Calculated properties

compound & space group & system & functional & remark & result \\
\hline
clean (111) surface of copper & - & C atom (bonded to 4 Cl) of intact adsorbed CCl4, adsorbed at a surface density of 1.14 × 10¹⁴ per cm² & PBEsol ΔSCF on r2SCAN+rVV10 geometries & its lab check passed, but had no case like this; at best metastable, as a reacted form is lower & C 1s core-level binding energy relative to E$_F$ (calibrated against one experimental peak) 288.52 eV \\
wz-GaN:Ca,Zr with 16.7% Ca and 16.7% Zr as percentages of all cation sites & - & (0001) film, ε$_{xx}$ = ε$_{yy}$ = +2%, single SQS cell (Ga$_{32}$Ca$_8$Zr$_8$N$_{48}$), single ferroelectric domain & r2SCAN+rVV10 & not checked against measurements & piezoelectric constant e$_{33}$ 1.96 C/m2; piezoelectric constant e$_{31}$ -0.39 C/m2; piezoelectric constant e$_{15}$ -0.18 C/m2; e31,f piezoelectric coefficient of a substrate-clamped film -1.46 C/m2 \\
clean (110) surface of molybdenum & - & C atom (in C5H5; bonded to H and 2 C, and to Mo of the surface) of the adsorbed product of the step CoCp2 → Co(C5H5)* + C5H5*, adsorbed at a surface density of 0.89 × 10¹⁴ per cm² & r2SCAN ΔSCF on r2SCAN+rVV10 geometries & its lab check passed, but had no case like this; the product may have lower forms & C 1s core-level binding energy relative to E$_F$ (calibrated against one experimental peak) 284.06 eV \\
α-cristobalite SiO$_2$(101) with 4.9 Q³ silanols/nm² & - & O atom (in C3H9O4Si; bonded to C and Si; accepting an H bond from O) of the adsorbed product of the step O-SiHMe(OEt)* + O3 → O-SiMe(OEt)(OOOH)* (earlier: SiHMe(OEt)2 binds at O-H and loses OEt as EtOH), adsorbed at a surface density of 0.61 × 10¹⁴ per cm² & r2SCAN on r2SCAN+rVV10 geometries & the product may have lower forms & Bader atomic charge q(O) in the electronic ground state -1.38 e; Bader charge on core-ionised O, counting the hole's positive charge -0.79 e; Bader electrons gained by the adsorbate upon core-hole creation (overestimates the charge transfer) 0.11 \\
non-crystalline In–Ga–Zn oxide with [In]:[Ga]:[Zn] = 1:2:1 & - & O atom (bonded to 1 In, 1 Ga and 1 Zn; 3.09 Å from the defect) at interstitial H (charge -1; as H on metal; nearest metals In at 1.7 Å, Ga at 2.5 Å, Ga at 3.1 Å, Ga at 3.1 Å and In at 3.2 Å) & DFT-r2SCAN & not checked against measurements; a learned potential made the glass; usually not the lowest form at this charge; without the cell's charged background, about 0.2 eV higher per unit of positive charge; with the core hole its sign may differ & O 1s BE shift (initial state only) vs. mean O BE of the defect-free film -0.49 eV; ΔE$_B$(O 1s, initial state) with respect to the same site in the defect-free cell 0.05 eV \\
alpha-Al2O3 & R-3c & interstitial Ag, net spin 0 μB at charge +1 and 1 μB at charge 0 & HISS & the same atoms are lower as another defect; one charge is never the lowest (negative U); such values missed their lab check & vertical optical ionization energy, electron to the conduction band, initial charge state 0 3.49 eV; photon energy of vertical emission on hole capture at charge 0, if radiative 5.96 eV \\
Al$_2$SiO$_5$ in non-crystalline form & - & reaction Si-O + H2 → Si-H + H-O of one molecule with one Si-O bond, product structure from scission of a representative 1.61 Å bond in a 144° Si–O–Si bridge, target Si originally bound to 4 O, departing O to 2 Si & r2SCAN+rVV10 & a learned potential made the glass & Si(attacked)–O(leaving) distance 2.77 Å; distance of the molecule's attacking hydrogen atom from the attacked silicon atom 1.46 Å; distance between the attacking H of the molecule and the transferred H 2.24 Å; distance of the transferred hydrogen atom from the leaving oxygen atom 0.98 Å \\
amorphous In-Ga-Zn oxide (In:Ga:Zn = 2:1:3) & - & Zn atom (bonded to 4 O and 1 H; to 4 O without the defect; 1.86 Å from the defect) at interstitial H (charge -1; as H on metal; nearest metals Zn at 1.7 Å, Zn at 1.9 Å, Zn at 2.5 Å, Zn at 2.8 Å and Zn at 3.1 Å) & LAK on r2SCAN geometries & such values missed their lab check; a learned potential made the glass; usually not the lowest form at this charge; includes a lasting rearrangement of the glass & ⁶⁷Zn NMR quadrupolar coupling parameter C_Q 18.2 MHz \\